Simulation summary

ZrTi5 (P-62m); r2SCAN; color coordinate L*: 82; CIELAB a*: -1; yellowness (b*): 2; C*: 2
ScZr2Ru5Si2 (P4/mbm); r2SCAN; color coordinate L*: 78; CIELAB a*: 1; yellowness (b*): 3; C*: 3